DFT results

Crystal & Space group & System & Method & Remark & net spin magnetization integrated over the cell [μ_B] & Largest single-site spin moment (m$_{max}$) [μ_B] \\
\hline
Ba2LaNbO6 & C2/m & Ti substituting for La, 1 in 4 & r2SCAN & - & 1 & 0.495 \\
Si5GeN8 & Cc & Ga substituting for Si (site 2 of 5), 1 in 10 & r2SCAN & doubtful: the moment doesn't fit the electron count, so bands are partly filled on this k-mesh & 0.500 & 0.219 \\
orthorhombic WO$_3$ & Cmcm & neutral V$_\text{W}$, 32-atom simulation cell & PBE & doubtful: the cell isn't fully relaxed & 0.193 & 0.017 \\
defect chalcopyrite Ga$_2$CdSe$_4$ & - & Tl$_\text{Cd}$, 1 of 5 replaced & PBEsol & doubtful: the moment doesn't fit the electron count, so bands are partly filled on this k-mesh & 0.819 & 0.117 \\
Cd6SSe5 & Cm & neutral Cd vacancy (site 4 of 6), 24-atom cell & r²SCAN+rVV10 & doubtful: the moment doesn't fit the electron count, so bands are partly filled on this k-mesh & 1.462 & 0.238 \\
monoclinic HfSi$_3$O$_8$ & C2/m & N$_\text{O}$ (site 1 of 3), 12.5% N doping & rSCAN & - & 1 & 0.630 \\
trigonal Al$_4$Te$_2$SeS & P3m1 & Ge$_\text{Al}$ (site 2 of 4), 1 of 16 replaced & HSE06+D3(BJ) & doubtful & 0.500 & 0.014 \\
rhombohedral AlBN$_2$ & R3m & Si$_\text{N}$ (site 4 of 4), 1 of 16 replaced & PBE & doubtful & 0.118 & 0.021 \\